Calculations on CuNi3Sn2Sb (Cm, #8) with r2SCAN+rVV10 yield a DOS within ~0.4 eV of EF of 0.430 states/eV per atom.
With DFT-LDA, we obtain for substitutional lead on the tin site in Sn2Ge3Si3 (Amm2, #38) (1 out of 8) (remark: doubtful: it includes the strain energy of another functional's geometry) a substitution energy of 0.72 eV.
Calculations on Pb3Zn2Sn3S8 (Cm) with DFT (PBEsol) yield a volumetric mass density of 6.143 g/cm³, an average nearest-neighbor distance ⟨dNN⟩ of 2.519 Å, a lattice constant a of 30.59 Å, a length of lattice vector b of 3.947 Å, a lattice parameter c of 6.178 Å and a β angle of the conventional unit cell of 98.30 °.
Calculations on substitutional phosphorus on the oxygen site (3-fold site) in Y2ScAlO6 (C2/m, #12) (1 out of 36) with HSE06 hybrid DFT yield a lattice constant a of 9.437 Å, a length of lattice vector b of 5.404 Å, a lattice parameter c of 5.396 Å, an avg. dopant–NN distance (3 neighbors) of 2.431 Å and a change in cell volume per atom of 2.903 %.
Calculations on TiNiAl2(110) (P4/mmm, #123) (slab thickness = 6.0 Å) with MS1 (remark: doubtful: it includes the strain energy of another functional's geometry) yield a surface formation energy of 1.92 J m-2.
With r2SCAN meta-GGA, we obtain for Cr3Ru (P4/mmm, #123) (remark: doubtful) a magnetic moment per atom of 0.49 μB/atom.
Calculations on a neutral In vacancy (site 5 of 5) in NiAg8In5 (Pm) (28-atom cell, from the pure elements) with SevenNet-l3i5 (machine-learned potential) yield a formation energy E_f of 0.48 eV.
With r2SCAN meta-GGA, we obtain for a neutral vacant gallium site (site 1 of 3) in ZrCu6Ga6 (C2/m, #12) (26-atom supercell) an average nearest-neighbor outward relaxation at the defect site of -0.046 Å and a maximum displacement of a host atom from its unrelaxed position of 0.165 Å.
Calculations on Ge substituting for Ga in LaZn5Ga2 (Immm) (1 in 8) with r2SCAN meta-GGA yield a lattice constant a of 4.102 Å, a length of lattice vector b of 7.116 Å, a lattice parameter c of 9.776 Å, an avg. dopant–NN distance (7 neighbors) of 2.631 Å and a change in cell volume per atom of 0.076 %.
As measured, bulk FeVO4 (P-1) has an optical gap of 2.1 eV. With HSE06 hybrid DFT, we obtain for FeVO4-IV(001) (slab thickness = 9.5 Å) (remark: not the ground state) a theoretical Eg of 2.59 eV.
Calculations on Al substituting for Co (next to 8 Co and 4 Ir) in Ir3Co5 (I4/mmm) (1 in 20) with r2SCAN meta-GGA yield a DOS within ~0.4 eV of EF of 1.005 states/eV per atom, a spin polarisation of the electronic states near the Fermi level of -37.88 %, a net spin magnetic moment per cell of 46.35 μ_B and a largest local magnetic moment (spin contribution) of 2.127 μ_B.
With HSE06 hybrid DFT, we obtain for substitutional aluminum on the zinc site in Ba2ZnNAs (P21/m, #11) (1 out of 8) (remark: doubtful) a net spin magnetic moment per cell of 1 μ_B.